First-principles data

Calculations on the aqueous cleavage of the Si-O bond of Si(OH)3-OAl(OH)3⁻ (a cluster model of a silicate of Al) by water (helped by H3PO4) (1 M etchant, 3 more waters treated explicitly, associative channel) with PBE0-D3(BJ)/SMD//B3LYP-D4 (remark: this method missed its lab check; the change with temperature is unreliable; the metal has fewer neighbors than in many solids, so may react far more easily than its film; the metal may hold too few waters; forms with a further bridge, which can be much lower, were left out) yield a log10 of the Eyring rate constant per bond (s⁻¹) at 80 °C and 1 M etchant of 0.7 and a log10 of the Eyring rate constant per bond (s⁻¹) at 160 °C and 1 M etchant of 1.2. With LC-ωPBE-D3(BJ)/SMD//B3LYP-D4, we obtain for the aqueous cleavage of the Si-O bond of Si(CH3)3-OSiH3 (a cluster model of a low-k organosilicate) by acid hydrolysis with H3O⁺ (3 further explicit waters, etchant at 1 mol/L, direct path with no adduct) (remark: this method missed its lab check; the change with temperature is unreliable; probably too high, as the hydronium must stay beside the bond) a log10 of the Eyring rate constant per bond (s⁻¹) at 80 °C and 1 M etchant of -2.7 and a log10 of the Eyring rate constant per bond (s⁻¹) at 160 °C and 1 M etchant of -1.3. With r2SCAN-D4/SMD//B3LYP-D4, we obtain for Si(OH)2F–CH3 + OH⁻(aq) (Si–C cleavage, low-k SiCOH cluster model) (1 M etchant, 3 more waters treated explicitly, associative channel) (remark: this method missed its lab check; the change with temperature is unreliable) a log10 of the Eyring rate constant per bond (s⁻¹) at 80 °C and 1 M etchant of -7.0. Calculations on the aqueous-phase reaction of F⁻ with SiH2(OH)-SiF3 (Si cluster model) that breaks the Si-Si bond (1 M etchant, 3 more waters treated explicitly, associative channel) with PBE0-D3(BJ)/SMD//B3LYP-D4 (remark: this method missed its lab check; the change with temperature is unreliable) yield a log10 of the Eyring rate constant per bond (s⁻¹) at 80 °C and 1 M etchant of 5.9. With ωB97M-V/C-PCM//B3LYP-D4, we obtain for the aqueous cleavage of the Al-O bond of [Al(OH)3-OSi(OH)3]⁻ (a cluster model of a silicate of Al) by HF with H3O⁺ (3 extra explicit H2O, [preassociated etchant] = 1 M, via initial coordination of the entering group to the metal) (remark: this method missed its lab check; the change with temperature is unreliable; the metal has fewer neighbors than in many solids, so may react far more easily than its film; the metal may hold too few waters; ωB97M-V's barriers on metals are below measured ones; forms with a further bridge, which can be much lower, were left out) a log10 of the Eyring rate constant per bond (s⁻¹) at 80 °C and 1 M preassociated etchant of 6.6. With ωB97M-V/C-PCM//B3LYP-D4, we obtain for the aqueous Al(OH)2(H2O)-SbH2 + HBr reaction (Al–Sb cleavage, AlSb cluster model) (3 extra explicit H2O, [preassociated etchant] = 1 M, via initial coordination of the entering group to the metal) (remark: this method missed its lab check; the change with temperature is unreliable; the metal has fewer neighbors than in many solids, so may react far more easily than its film; the metal may hold too few waters; ωB97M-V's barriers on metals are below measured ones) a log10 of the Eyring rate constant per bond (s⁻¹) at 80 °C and 1 M preassociated etchant of 6.9. Calculations on Si-Si bond scission (Si cluster model: Si(OH)3-SiH3, etchant: aqueous HO2⁻, O-O bond unbroken) (1 M etchant, 3 more waters treated explicitly, associative channel) with DLPNO-CCSD(T)/CBS//B3LYP-D4 plus ωB97M-V/SMD solvation (remark: this method missed its lab check; the change with temperature is unreliable) yield a log10 of the Eyring rate constant per bond (s⁻¹) at 80 °C and 1 M etchant of 5.5. With PBE0-D3(BJ)/SMD//B3LYP-D4, we obtain for the aqueous cleavage of the Si-O bond of Si(OSiH3)2(OH)-OSiH3 (a cluster model of SiO2) by H2SO4 (3 further explicit waters, etchant at 1 mol/L, its parts already together, associative path) (remark: this method missed its lab check; the change with temperature is unreliable) a log10 of the Eyring rate constant per bond (s⁻¹) at 80 °C and 1 M preassociated etchant of 0.5 and a log10 of the Eyring rate constant per bond (s⁻¹) at 160 °C and 1 M preassociated etchant of 0.8. With DLPNO-CCSD(T)/CBS//B3LYP-D4 plus ωB97M-V/SMD solvation, we obtain for the rupture of the Si–N linkage upon HF2⁻ attack on Si(NH2)3–N(SiH3)2 (a molecular model of silicon nitride) in aqueous media (1 M etchant, 3 more waters treated explicitly, associative channel) (remark: this method missed its lab check; the change with temperature is unreliable; probably overstates the barrier, as another protonated group would leave first; ωB97M-V's Si-N barriers are far below those from measured etch rates) a log10 of the Eyring rate constant per bond (s⁻¹) at 80 °C and 1 M etchant of -0.5. Calculations on the aqueous Ge(SiH3)2(OH)-SiH3 + HF reaction (Ge–Si cleavage, SiGe cluster model) (extra explicit H2O: 3, etchant: 1 mol/L, pathway: direct, no adduct) with ωB97M-V/C-PCM//B3LYP-D4 (remark: this method missed its lab check; the change with temperature is unreliable; ωB97M-V's barriers for Ge and SiGe are far above those from measured etch rates) yield a log10 of the Eyring rate constant per bond (s⁻¹) at 80 °C and 1 M etchant of -13.3. Calculations on the aqueous GeH2(SiH3)-OH + HF reaction (Ge–O cleavage, SiGe cluster model) (1 M etchant, 3 more waters treated explicitly, associative channel) with r2SCAN-D4/SMD//B3LYP-D4 (remark: this method missed its lab check; the change with temperature is unreliable) yield a log10 of the Eyring rate constant per bond (s⁻¹) at 80 °C and 1 M etchant of 3.8. With LC-ωPBE-D3(BJ)/SMD//B3LYP-D4, we obtain for HF-induced splitting of Si(CH3)(NH2)2-NHSiH3 (SiCN model cluster) at its Si–N bond with H3O⁺ as co-reactant under aqueous conditions (associative mechanism, 3 additional explicit waters, preformed etchant complex at 1 mol/L) (remark: this method missed its lab check; the change with temperature is unreliable; probably overstates the barrier, as another protonated group would leave first; another path, with a much lower barrier, may be taken instead; ωB97M-V's Si-N barriers are far below those from measured etch rates) a log10 of the Eyring rate constant per bond (s⁻¹) at 80 °C and 1 M preassociated etchant of 5.4. With PBE0-D3(BJ)/SMD//B3LYP-D4, we obtain for Si–O bond cleavage in Si(OH)3-OSiH3 (a cluster model of SiO2) by F⁻ in aqueous solution (1 M etchant, 6 more waters treated explicitly, associative channel) (remark: this method missed its lab check; the change with temperature is unreliable) a log10 of the Eyring rate constant per bond (s⁻¹) at 80 °C and 1 M etchant of 2.7. With LC-ωPBE-D3(BJ)/SMD//B3LYP-D4, we obtain for the aqueous oxidation of the Si-Si bond of Si(SiH3)(PH2)(OH)-SiH3 (a cluster model of silicon with phosphorus) by HO2⁻ (3 additional explicit water molecules, 1 M etchant, stepwise oxidation) (remark: this method missed its lab check; the change with temperature is unreliable) a log10 of the Eyring rate constant per bond (s⁻¹) at 80 °C and 1 M etchant of 3.6. With ωB97M-V/C-PCM//B3LYP-D4, we obtain for SiH(SiH3)2-H + H2O (aqueous Si–H cleavage, HF-assisted, Si cluster model) (1 M etchant, 3 more waters treated explicitly, associative channel) (remark: this method missed its lab check; the change with temperature is unreliable) a log10 of the Eyring rate constant per bond (s⁻¹) at 80 °C and 1 M etchant of -11.5. With PBE0-D3(BJ)/SMD//B3LYP-D4, we obtain for Si–C bond cleavage in the SiC or SiCO cluster model Si(CH2SiH3)2(OH)-CH2SiH3 by OH⁻ in aqueous solution (1 M etchant, 3 more waters treated explicitly, associative channel) (remark: this method missed its lab check; the change with temperature is unreliable) a log10 of the Eyring rate constant per bond (s⁻¹) at 80 °C and 1 M etchant of -6.9. Calculations on the aqueous cleavage of the Sn-O bond of Sn(CH3)(OH)2-OSn(OH)2CH3 (a cluster model of a tin-oxo resist) by HO2⁻ (keeping its O-O bond) (with 3 extra explicit water molecules and 1 M etchant, route where the new group first attaches to the metal) with ωB97M-V/C-PCM//B3LYP-D4 (remark: this method missed its lab check; the change with temperature is unreliable; rough, as its top isn't a saddle; the metal has fewer neighbors than in many solids, so may react far more easily than its film; the metal may hold too few waters; ωB97M-V's barriers on metals are below measured ones; forms with a further bridge, which can be much lower, were left out) yield a log10 of the Eyring rate constant per bond (s⁻¹) at 80 °C and 1 M etchant of 6.2. Calculations on the aqueous cleavage of the Zr-O bond of Zr(OH)3-OZr(OH)3 (a cluster model of ZrO2) by H2SO4 (3 further explicit waters, etchant at 1 mol/L, its parts already together, a path on which the metal first binds the new group) with LC-ωPBE-D3(BJ)/SMD//B3LYP-D4 (remark: this method missed its lab check; the change with temperature is unreliable; the metal has fewer neighbors than in many solids, so may react far more easily than its film; the metal may hold too few waters; ωB97M-V's barriers on metals are below measured ones; forms with a further bridge, which can be much lower, were left out) yield a log10 of the Eyring rate constant per bond (s⁻¹) at 80 °C and 1 M preassociated etchant of 5.6 and a log10 of the Eyring rate constant per bond (s⁻¹) at 160 °C and 1 M preassociated etchant of 7.0. Calculations on silicon oxidation by aqueous H2O2 in the cluster approximation (Si-Si bond of SiH2(OH)-SiH2F) (3 additional explicit water molecules, 1 M etchant, stepwise oxidation) with LC-ωPBE-D3(BJ)/SMD//B3LYP-D4 (remark: this method missed its lab check; the change with temperature is unreliable) yield a log10 of the Eyring rate constant per bond (s⁻¹) at 80 °C and 1 M etchant of -1.1. Calculations on Ge-Ge scission by HF2⁻(aq) (Ge model cluster: Ge(GeH3)(OH)2-GeH3) (1 M etchant, 3 more waters treated explicitly, associative channel) with PBE0-D3(BJ)/SMD//B3LYP-D4 (remark: this method missed its lab check; the change with temperature is unreliable; a lower path may exist; ωB97M-V's barriers for Ge and SiGe are far above those from measured etch rates) yield a log10 of the Eyring rate constant per bond (s⁻¹) at 80 °C and 1 M etchant of -8.6. With r2SCAN-D4/SMD//B3LYP-D4, we obtain for Si-H bond cleavage in SiH(GeH3)2-H (SiGe cluster model) by aqueous HF2⁻ (1 M etchant, 3 more waters treated explicitly, associative channel) (remark: this method missed its lab check; the change with temperature is unreliable) a log10 of the Eyring rate constant per bond (s⁻¹) at 80 °C and 1 M etchant of 1.2. With LC-ωPBE-D3(BJ)/SMD//B3LYP-D4, we obtain for the aqueous cleavage of the Si-N bond of Si(NH2)2F-NHSiH3 (a cluster model of silicon nitride) by water (helped by acetic acid) (1 M etchant, 3 more waters treated explicitly, associative channel) (remark: this method missed its lab check; the change with temperature is unreliable; probably overstates the barrier, as another protonated group would leave first; ωB97M-V's Si-N barriers are far below those from measured etch rates) a log10 of the Eyring rate constant per bond (s⁻¹) at 80 °C and 1 M etchant of 7.3. With r2SCAN-D4/SMD//B3LYP-D4, we obtain for the water-induced splitting of the Si–N linkage of Si(NH2)3-NH2 (a molecular model of silicon nitride) in aqueous media (associative mechanism, in pure water, 3 extra water molecules treated explicitly) (remark: this method missed its lab check; the change with temperature is unreliable; ωB97M-V's Si-N barriers are far below those from measured etch rates) a common logarithm of the transition-state theory (TST) rate per bond per second in pure water at 80 °C of 2.3 and a common logarithm of the transition-state theory (TST) rate per bond per second in pure water at 160 °C of 2.8. With r2SCAN-D4/SMD//B3LYP-D4, we obtain for F⁻-promoted hydrolytic cleavage of the Si–N bond of Si(NHSiH3)3-NH2 (a cluster representing silicon nitride) in water (1 M etchant, 3 more waters treated explicitly, associative channel) (remark: this method missed its lab check; the change with temperature is unreliable; ωB97M-V's Si-N barriers are far below those from measured etch rates) a log10 of the Eyring rate constant per bond (s⁻¹) at 80 °C and 1 M etchant of -2.4. With r2SCAN-D4/SMD//B3LYP-D4, we obtain for HF2⁻-induced Si–Si cleavage of Si(SiH3)2(OH)-SiH3 in water (cluster model for Si) (1 M etchant, 3 more waters treated explicitly, associative channel) (remark: this method missed its lab check; the change with temperature is unreliable; rough, as its top isn't a saddle) a log10 of the Eyring rate constant per bond (s⁻¹) at 80 °C and 1 M etchant of 0.2. With ωB97M-V/C-PCM//B3LYP-D4, we obtain for the aqueous Si(GeH3)2F-GeH3 + OH⁻ reaction (Si–Ge cleavage, SiGe cluster model) (1 M etchant, 3 more waters treated explicitly, associative channel) (remark: this method missed its lab check; the change with temperature is unreliable; ωB97M-V's barriers for Ge and SiGe are far above those from measured etch rates) a log10 of the Eyring rate constant per bond (s⁻¹) at 80 °C and 1 M etchant of 7.1. With ωB97M-V/C-PCM//B3LYP-D4, we obtain for the aqueous cleavage of the Si-Si bond of SiH2(SiH3)-SiH3 (a cluster model of silicon) by two HF (3 further explicit waters, etchant at 1 mol/L, its parts already together, direct path with no adduct) (remark: this method missed its lab check; the change with temperature is unreliable) a log10 of the Eyring rate constant per bond (s⁻¹) at 80 °C and 1 M preassociated etchant of -8.3. With LC-ωPBE-D3(BJ)/SMD//B3LYP-D4, we obtain for the aqueous oxidation of the Ga-N bond of GaCl2(H2O)-NH2 (a cluster model of GaN) by H2O2 (3 further explicit waters, etchant at 1 mol/L, multistep oxidation) (remark: this method missed its lab check; the change with temperature is unreliable; the metal has fewer neighbors than in many solids, so may react far more easily than its film; the metal may hold too few waters; ωB97M-V's barriers on metals are below measured ones) a log10 of the Eyring rate constant per bond (s⁻¹) at 80 °C and 1 M etchant of -17.4. Calculations on the aqueous cleavage of the Si-N bond of Si(NH2)2F-NHSiH3 (a cluster model of silicon nitride) by OH⁻ (no further explicit waters, etchant at 1 mol/L, associative path) with PBE0-D3(BJ)/SMD//B3LYP-D4 (remark: this method missed its lab check; the change with temperature is unreliable; with so few waters the separated reactants lie too high, so the etchant seems too reactive; ωB97M-V's Si-N barriers are far below those from measured etch rates) yield a log10 of the Eyring rate constant per bond (s⁻¹) at 80 °C and 1 M etchant of 3.2. Calculations on the aqueous cleavage of the Si-O bond of Si(OH)3-OSi(OH)3 (a cluster model of SiO2) by H3PO4 (3 further explicit waters, etchant at 1 mol/L, associative path) with ωB97M-V/C-PCM//B3LYP-D4 (remark: this method missed its lab check; the change with temperature is unreliable) yield a log10 of the Eyring rate constant per bond (s⁻¹) at 80 °C and 1 M etchant of 0.8 and a log10 of the Eyring rate constant per bond (s⁻¹) at 160 °C and 1 M etchant of 0.9. Calculations on the aqueous cleavage of the Si-O bond of Si(OH)2F-OSiH3 (a cluster model of SiO2) by OH⁻ (no further explicit waters, etchant at 1 mol/L, associative path) with r2SCAN-D4/SMD//B3LYP-D4 (remark: this method missed its lab check; the change with temperature is unreliable; with so few waters the separated reactants lie too high, so the etchant seems too reactive) yield a log10 of the Eyring rate constant per bond (s⁻¹) at 80 °C and 1 M etchant of 4.6. With PBE0-D3(BJ)/SMD//B3LYP-D4, we obtain for the aqueous Zr(OH)3-OZr(OH)3 + HCl reaction (Zr–O cleavage, ZrO2 cluster model) (3 extra explicit H2O, [preassociated etchant] = 1 M, via initial coordination of the entering group to the metal) (remark: this method missed its lab check; the change with temperature is unreliable; the metal has fewer neighbors than in many solids, so may react far more easily than its film; the metal may hold too few waters; ωB97M-V's barriers on metals are below measured ones; forms with a further bridge, which can be much lower, were left out) a log10 of the Eyring rate constant per bond (s⁻¹) at 80 °C and 1 M preassociated etchant of 6.7.